First-principles data

formula, symmetry, system, theory, remark, result
"lone Au ad-atom directly on InP(110), with no layer in between", -, -, r2SCAN+rVV10, this method missed its lab check on metal adatoms, "adatom adsorption energy E_ads (gas-phase atom as zero, negative if bound) -2.616 eV"
reaction [Zr(H2PO4)(OH)(H2O)6]²⁺ + H3PO4 ⇌ [Zr(H2PO4)2(H2O)6]²⁺ + H2O in aqueous solution, -, "ligand, in any protonation state: phosphate", ωB97M-V/SMD//B3LYP-D4 with no outer waters, "not checked against measurements, and ωB97M-V/SMD's mean absolute error on binding constants is 9.3 log units", base-10 logarithm of the equilibrium constant at 25 °C 7.9; standard Gibbs free energy of reaction at 25 °C -45.3 kJ mol⁻¹
Si, Fd-3m, "interstitial Zr at the perfect screw dislocation, Burgers vector 1/2⟨110⟩, line along ⟨110⟩, core structure: glide set, reconstructed with a double period, one defect per 15.4 Å of line", DFT (r2SCAN), -, "shortest bond length of Zr at the dislocation core in the 0 charge state 2.61 Å; q_Löwdin(Zr) at the dislocation core, defect charge q = 0 0.48 e; distance of the lowest-energy site from the dislocation core centre, charge state 0 1.8 Å; excess Voronoi volume, in the undecorated dislocation core, of the lowest-energy site for defect charge 0 2.9 %"
"XeF2 on the aminated (001) surface of monoclinic HfO2, carrying 3.8 bridging NH2 and 3.8 bridging OH groups per nm²", -, "molecular adsorption, coverage 0.95 nm⁻²", rev-vdW-DF2//r2SCAN+rVV10, "not checked against measurements; the surface is metastable, as it has a lower form; at best metastable, as a reacted form is lower in r2SCAN+rVV10", "electronic adsorption energy ΔE_ads, exothermic negative -0.45 eV"
initially clean Ir(100) after adsorption of 6.8 I atoms per nm², -, lateral cell area of 1.18 nm², RPBE//r2SCAN+rVV10, r2SCAN+rVV10 missed its lab check on level shifts, E_vac − EF 4.32 eV; work function change relative to the unmodified surface -1.08 eV
interstitial Ag in amorphous Al3O3N, -, "q = -1, midgap Fermi level, mean over the most stable site in each supercell", HSE06 on r2SCAN geometries, not checked against measurements; a learned potential made the glass, dissolution energy with respect to a free Ag atom 1.61 eV
reaction SiH3CH3* → CH3* + SiH3* on Si-terminated CoSi2(111) precovered with 5.4 CH3 per nm², -, simulation cell of 1.12 nm² in the surface plane, harmonic transition-state theory on rev-vdW-DF2, this method missed its lab check on clean surfaces' barriers; the surface itself rearranges, "log10(kf/s⁻¹) at 200 °C -7.7; log10(kf/s⁻¹) at 300 °C -4.5; log10(kf/s⁻¹) at 400 °C -2.1; log10 of the reactive sticking probability at 300 °C, assuming no blocking by the layer -16.7"
α-cristobalite SiO2(101) with 4.9 single silanols per nm², -, "reaction O-SiH3* + MeOH → O-SiH2(OMe)* + H2 (co-reactant's ligand exchange; following O-H* + SiH3(NiPr2) → O-SiH3* + HNiPr2; the grafted Si is bonded to one O of the surface), 1.63 nm² cell", transition-state theory on HSE06-D3(BJ)//r2SCAN+rVV10 with a ωB97M-V cluster correction, r2SCAN+rVV10 missed its lab check on barriers; a higher saddle may lie on the way, lg(r/s⁻¹) per vacant site for reaction from the gas phase at 100 °C and 1 Torr -11.3; lg(r/s⁻¹) per vacant site for reaction from the gas phase at 200 °C and 1 Torr -9.0; lg(r/s⁻¹) per vacant site for reaction from the gas phase at 300 °C and 1 Torr -7.5; lg(r/s⁻¹) per vacant site for reaction from the gas phase at 400 °C and 1 Torr -6.5; decadic logarithm of the unimolecular rate constant (s⁻¹) for reaction of the adsorbed complex at 100 °C -9.5; decadic logarithm of the unimolecular rate constant (s⁻¹) for reaction of the adsorbed complex at 200 °C -5.3
"hydroxylated monoclinic ZrO2(001), with 7.5 bridging OH per nm²", -, "Hf atom (in C7H11HfN; bonded to N and 5 C, and to 3 O of the surface) of the adsorbed product of the step O-H* + O-Hf(C5H5)(NMe2)2* → (O)2Hf(C5H5)(NMe2)* + HNMe2 (earlier: HfCp(NMe2)3 binds at O-H and loses NMe2 as HNMe2), coverage 0.93 per nm²", r2SCAN on r2SCAN+rVV10 geometries, the product may have lower forms, "ground-state QTAIM charge of Hf 2.44 e; QTAIM charge of Hf in the presence of the core hole, including the hole's charge 2.48 e; gain in QTAIM electron population of the adsorbate due to the core hole (exaggerates the charge transfer) 0.47"
gaseous MgF2, -, name: magnesium difluoride, binary-encounter-Bethe (BEB) theory on Hartree-Fock orbitals with an ωB97M-V threshold, this method missed its lab check; its ionization threshold is unsure, peak value of the total electron ionisation cross-section Q_ion 4.64 Å²
AlBr2I/D0_23-ZrAl3(110) (Al-terminated), -, -, detailed balance with unit sticking on rev-vdW-DF2, this method missed its lab check on binding energies, log₁₀ of the desorption rate coefficient in s⁻¹ at 200 °C -8.4; log₁₀ of the desorption rate coefficient in s⁻¹ at 300 °C -4.0; log₁₀ of the desorption rate coefficient in s⁻¹ at 400 °C -0.9
"amorphous multicomponent oxide with In, Ga and Zn cations in a mole ratio of 2:3:1", -, "Ga atom (bonded to 5 O; 3.67 Å from the defect) at interstitial H (charge +1; as a hydroxyl; nearest metals Ga at 2.4 Å, Ga at 2.5 Å, Ga at 3.2 Å, Ga at 3.2 Å and In at 3.5 Å)", HSE06 on r2SCAN geometries, such values missed their lab check; a learned potential made the glass; includes a lasting rearrangement of the glass, ⁷¹Ga quadrupolar coupling constant C_Q -38.1 MHz
hydroxyl-covered wurtzite-type ZnO(0001) bearing 5.6 bridge-bonded OH groups per square nanometer, -, "surface Zn atom (bonded to 4 O; 1.2 Å below the adsorbate-free surface's top heavy atom; one of 2 alike) beside the adsorbed product of the step O-H* + O-InMe2* → (O)2InMe* + CH4 (earlier: InMe3 binds at O-H and loses Me as CH4), adsorbed at a surface density of 0.92 × 10¹⁴ per cm²", HSE06 ΔSCF on r2SCAN+rVV10 geometries, "its lab check passed, but had no case like this; the slab has an unscreened polarization field; the slab's own field lowers the top's lines by roughly 0.2 eV against the substrate's; the product may have lower forms", Zn 2p3/2 core-level shift with respect to the substrate line 0.54 eV
bare 4H-SiC(11-20), -, "recoil ejection of Si from the surface, Si sitting 0.23 Å below the top atom, 3-fold coordinated to substrate C, one run after a 14.0 eV kick straight out along the normal, lateral cell area 1.07 nm², 0 K", r2SCAN molecular dynamics, -, force on Si at 54.75 fs (positive back toward the surface) 1.80 eV/Å; force on Si at 69.74 fs (positive back toward the surface) 0.79 eV/Å; force on Si at 90.53 fs (positive back toward the surface) 0.31 eV/Å
"amorphous multicomponent oxide with In, Ga and Zn cations in a mole ratio of 1:2:1", -, "In atom (with a share of the trapped electrons; neighbours O at 2.16, 2.24, 2.26, 2.48 and 2.49 Å; nearest metal Ga at 2.72 Å; 2.92 Å from the defect) at interstitial H (charge -1; as a hydroxyl; nearest metals Ga at 2.3 Å, Ga at 2.4 Å, In at 2.5 Å, Ga at 2.6 Å and In at 2.9 Å)", LAK on r2SCAN geometries, "such values missed their lab check, which had only other elements; a learned potential made the glass; metals trap two of the electrons, and in HSE06 such forms are almost never as stable as charge +1; includes a lasting rearrangement of the glass", C_Q (e²qQ/h) of ¹¹⁵In -275 MHz; quadrupolar asymmetry parameter ηQ 0.22
SiH3(NMe2) adsorbed on amorphous Ta2O5 with 4.7 OH per nm², -, "molecular adsorption, coverage 0.79 nm⁻²", r2SCAN+rVV10, "one small patch, and a learned potential made the glass; the surface is metastable, as it has a lower form", shortest N-Ta bond length between adsorbate and surface 2.45 Å; largest change in Si–N bond distance upon adsorption 0.080 Å; largest change in C–N bond distance upon adsorption 0.034 Å; largest change in Si–H bond distance upon adsorption -0.013 Å
sapphire (Al2O3), -, "F interstitial, N_defect = 1e20 cm^-3, charge state +1, free-carrier scattering omitted", HSE06 (partly with r2SCAN force constants) + T-matrix and Boltzmann transport, the same calculation in r2SCAN missed its lab check on dopants that give free carriers; the defect's scattering is probably a little low, ⟨τph-def⁻¹⟩ at 2 THz 2.8 ns⁻¹; ⟨τph-def⁻¹⟩ at 3 THz 24 ns⁻¹; ⟨τph-def⁻¹⟩ at 4 THz 200 ns⁻¹; ⟨τph-def⁻¹⟩ at 6 THz 140 ns⁻¹; ⟨τph-def⁻¹⟩ at 8 THz 130 ns⁻¹; ⟨τph-def⁻¹⟩ at 12 THz 150 ns⁻¹
the aqueous oxidation of the In-P bond of In(OH)2(H2O)-PH2 (a cluster model of InP) by H2O2, -, "3 further explicit waters, etchant at 1 mol/L, multistep oxidation", ωB97M-V/SMD//B3LYP-D4, "this method missed its lab check; B3LYP-D4 and ωB97M-V disagree, so the saddle may be misplaced; probably too high, as this functional overestimates saddles with a long O-O bond; the metal has fewer neighbors than in many solids, so may react far more easily than its film; the metal may hold too few waters; ωB97M-V's barriers on metals are below measured ones", base-10 logarithm of the per-bond Eyring rate in s⁻¹ at 25 °C and an etchant concentration of 1 mol L⁻¹ -9.0
single Ni adatom at a close-packed step on the Nb(110) surface, -, -, r2SCAN+rVV10, this method missed its lab check on metal adatoms; the program warned about an electronic state; the slab's magnetism may be an artefact, "adsorption energy at the step foot, relative to the free atom (negative = bound) -5.032 eV"
reaction Cu(Cp)* → Cu* + (Cp)* on Cu(111), -, -, harmonic transition-state theory on RPBE//rev-vdW-DF2, -, "log10(kf/s⁻¹) at 200 °C 1.2; log10(kf/s⁻¹) at 300 °C 3.2; log10(kf/s⁻¹) at 400 °C 4.6; log10(k_rev/s⁻¹) at 300 °C, per site at unit coverages 9.6"
gaseous In(OEt)3, -, name: triethoxoindium, binary-encounter-Bethe (BEB) theory on G0W0 levels//ωB97X-D3(BJ), not checked against measurements, E(σ_max) for electron-impact ionization 80 eV
Al2Pt, Fm-3m, "Cl diffusing interstitially, at rest: Cl in a Pt site, Pt expelled, highest 3D-diffusion saddle, Cl neighbours 2 Al, 2 Pt, host Al off lattice sites", DFT (r2SCAN), "rough, from a coarse k-mesh", V_rel 24.0 Å³
wurtzite AlN, P6_3mc, "Al-site Re, total spin moment of 1 μB in the +3 charge state and 2 μB in the +2 charge state", HSE06 + one-dimensional multiphonon theory, "other routes probably dominate; the repulsion is overstated; such values missed their lab check badly, and real capture can be far faster", "direct multiphonon hole capture cross-section at room temperature, charge state +2 2.2e-24 cm²; direct multiphonon hole capture cross-section at 450 K, charge state +2 1.1e-23 cm²; Cp (300 K, direct multiphonon capture, defect charge q = +2 before capture) 2e-17 cm³/s; Ea(σp) near 300 K, q = +2 before capture 0.12 eV"
TiCpCl3 adsorbed on Al-terminated γ-TiAl(110) precovered with 6.6 H per nm², -, 1.37 nm² cell, rev-vdW-DF2, this method missed its lab check on clean surfaces; the layer rearranges into a lower form than its reference, adsorbate binding energy (negative = attractive) -1.76 eV